Calculated properties

| Formula | System | Method | Remark | Result |
|---|---|---|---|---|
| Ga2O3 in the amorphous state | O atom (bonded to 3 Ga; 3.50 Å from the defect) at interstitial H (charge -1; as a hydroxyl; nearest metals Ga at 2.5 Å, Ga at 2.6 Å, Ga at 3.1 Å, Ga at 3.1 Å and Ga at 3.2 Å) | LAK on r2SCAN geometries | such values missed their lab check; a learned potential made the glass; metals trap two of the electrons; includes a lasting rearrangement of the glass | quadrupole coupling C_Q of ¹⁷O 5.06 MHz |
| SiO2 on Si(111) | Si atom (bonded to 4 Si at 2.36 to 2.42 Å; 2.4 Å from the defect's centre; 1.5 Å into the Si from the interface) at a Si vacancy (charge -1; spin moment 1 μB; 0.9 Å into the Si from the interface) in a stack | PBEsol ΔSCF on HSE06 geometries | atoms' shifts narrowly missed their lab check; one small model of the interface; the carrier is trapped on other atoms nearby; the frozen core made Si's shifts 12% too large in test molecules | initial-state part of the Si 2p shift (relative to the mean line inside the Si without the defect) -0.52 eV; final-state (screening) part of the Si 2p shift (relative to the mean line inside the Si without the defect) 0.05 eV |